Crystal, System, Method, Remark, On-site force constant of Ga (softest direction) [eV/Å²], On-site force constant of Ga (intermediate direction) [eV/Å²], On-site force constant of Ga (stiffest direction) [eV/Å²]
4H-SiC, "C-site Ga (GaC), 4H polytype, hexagonal (h) C site, neutral, 1 unpaired electron", r2SCAN meta-GGA, "rough, as its electronic state depends on the k-points", 17.2, 22.9, 24.8